DFT results

Crystal  Symmetry  Case  Functional  Remark  Result
Sn2CSi  P-4m2  Bi substituting for Sn (BiSn), substitution level 1/16  r2SCAN  -  unit cell dimension a 3.928 angstrom; c 5.601 angstrom; average bond length at the dopant site (4 nearest neighbors) 2.540 angstrom; relative change in volume per atom 1.245 %
Au4NI  I-4m2  (100) surface, 7.2 Å film  PBEsol  -  specific surface energy 0.06 J/m^2
TiCrSb2  -  slab model of the (10-10) surface, t ≈ 14 Å, outermost Sb atoms replaced with P  PBEsol  -  net magnetic moment μ 0.58 μB per atom
CoAg(11-20) slab  P-6m2  film thickness 9.2 Å  optB88-vdW  -  net magnetic moment μ 0.80 μB per atom
CoCuSi2  Pmc21  Al substituting for Co, 1 in 8  PBEsol  -  energy of substitution 2.53 eV
ordered In0.25Ga0.75As  P3m1  -  PBE+D4  doubtful: it includes the strain energy of another functional's geometry  ΔH_mix relative to InAs (P63mc) and GaAs (P63mc) 24.88 meV per atom
ordered Si1.5Ge1.5N4  C2  -  WC  doubtful: it includes the strain energy of another functional's geometry  ΔH_mix relative to Si3N4 (I-43d) and Ge3N4 (I-43d) 1.107 meV per atom
ordered Ge0.2Si0.8C  P3m1  neutral Ge-on-Si antisite defect (GeSi) (site 4 of 4), 40 atoms/cell  HSE06@PBE  -  theoretical widest band gap in the vicinity of the Fermi level 2.586 eV; theoretical energy gap between occupied and unoccupied states 2.586 eV
CuZn2AlSe4  I-42m  Cd substituting for Al, 1 in 4  PBEsol+D3(BJ)  doubtful: it includes the strain energy of another functional's geometry  energy of substitution 1.64 eV
Mg2Zn2SiGeO8  Imm2  -  HSE06@PBE  -  theoretical E_gap 4.20 eV
Li2AlGaI8  I-42m  -  r2SCAN+D3(BJ)  doubtful: it includes the strain energy of another functional's geometry  ΔH_mix relative to LiGaI4 (P-4m2) and LiAlI4 (P-4m2) -2.806 meV per atom
Ga2AsN  Cm  (010) surface, 10.7 Å film  PBEsol  -  mean NN distance 2.047 angstrom; film thickness (nucleus to nucleus) 10.18 angstrom; min. internuclear distance 1.853 angstrom